Calculated properties

PET-OMat-S (machine-learned potential) gives N_i× in Au4InP10 (R3m) (30-atom cell, chemical potentials of the pure elements) an E_form of 1.68 eV.

SG4 gives MgLaCuGa2(100) (I-4m2) (film thickness 8.5 Å) a vacuum work function of 3.07 eV.

r2SCAN gives Al_B× in Ga4AlBP6 (P3m1) (48-atom cell, chemical potentials of the pure elements) an E_form of -2.22 eV.

PBEsol predicts that N_O in Eu2OI2 (Ibam) (site fraction 1/6) has a unit cell dimension a of 7.422 Å, a lattice parameter b of 12.43 Å, a unit-cell parameter c of 6.236 Å, an average distance from the dopant site to its 4 nearest neighbors of 2.278 Å and a relative variation of the volume per atom of 0.602 %.

HSE06 gives S_Cu× in ZrCuGaS3 (Cmcm) (36 atoms/cell) a theoretical largest gap near EF of 0.938 eV and a theoretical energy separation between the highest filled and lowest empty states of 0.000 eV.

r2SCAN+D3(BJ) gives the (110) surface of ZrRhCuIn (F-43m) (9.1 Å film) a mean density of states in a window of roughly ±0.2 eV centred on EF of 0.641 states/eV per atom.

r2SCAN gives Pb_Nb in HfNb2Mo (P4/mmm) (site fraction 1/16) a mean density of states in a window of roughly ±0.4 eV centred on EF of 1.043 states/eV per atom.

r2SCAN predicts that Ga_Se× (next to 1 Co, 1 Ga and 2 V) in V3CoGaSe8 (R3m) (26-atom cell, chemical potentials of the pure elements) (remark: doubtful) has an E_form of 2.04 eV.

r2SCAN+D3(BJ)-ATM gives Au_Lu in lutetium orthovanadate (C2/c) (site fraction 1/4) a substitutional energy of 12.22 eV.

AM05 gives LaZn2GeN (Cmcm) a mean density of states in a window of roughly ±0.4 eV centred on EF of 0.154 states/eV per atom.

r2SCAN predicts that the (001) surface of AgBO2 (C2/c) (9.5 Å film) has a surface energy of 0.68 J/m².

LDA predicts that Cl_F in K3H2F (I4/mmm) (site fraction 1/9) (remark: doubtful: it includes the strain energy of another functional's geometry) has a substitutional energy of 1.74 eV.